First-principles data

DFT-HSE06 gives VTaZnO₆ (Cm) (remark: doubtful: it includes the strain energy of another functional's geometry) an energy of mixing ΔE_mix (reference states: ZnV₂O₆ and ZnTa₂O₆, both in space group C2/m) of 10.37 meV/atom.